Simulation summary

Mo4 Ta1 (space group I4/m) by AM05 => mean density of states in a window of roughly ±0.2 eV centred on EF 0.481 states/eV per atom
Ba3 Nb1 O9 Sr1 Ta1 (space group P3m1) by HSE06+BSE => exciton binding energy (lowest direct state) 0.770 eV, first bright exciton energy EX 4.161 eV, refractive index n at 589 nm with electron-hole interaction 2.180
Ba1 K2 S2 (space group I4/mmm) by PET-OMat-S (machine-learned potential) => lowest Γ-point phonon frequency excluding acoustic modes (imaginary reported as negative) -54.62 cm-1
As2 F2 O6 Sn1 (space group P3̄m1) by HSE06+D3 (remark: without LO-TO splitting) => ω_max(Γ) 1059 cm-1
Hf1 S2 Se4 Ti2 (space group P3m1), fixed HfSn₂S₂Se₄ cell by HSE06 => computed minimum direct band gap 0.743 eV
Ag1 Cs1 F6 Fr1 Ga1 (space group F4̄3m) by EV93 => orientationally averaged electronic relative permittivity εr,∞ 2.548, long-wavelength index of refraction (isotropic average) 1.596, Δn (ne − no) 0.000
Ca1 Sn3 Te4 (space group Pm3̄m) by SG4 => volume per atom 30.8 Å³/atom
Al1 Cu3 (space group I4/mmm) by revTPSS => volume per atom 11.9 Å³/atom
Ag1 Ca2 Se4 Y1 (space group P2/m) by r2SCAN+D3(BJ)-ATM => ΔHf -1.86 eV/atom
As1 Cl1 Se1 (space group C2/m), under an applied pressure of 1 GPa by PET-MAD-S 1.6+D3(BJ) (machine-learned potential) (remark: without LO-TO splitting) => ω_max(Γ) 275 cm-1
ordered P₂Se₀.₅Te₂.₅ (space group C2/m) by LDA => volume per atom 24.3 Å³/atom
Al1 N1 Nb1 Ti1 (space group P6̄m2) by MS-B86bl => computed band-gap energy 0.00 eV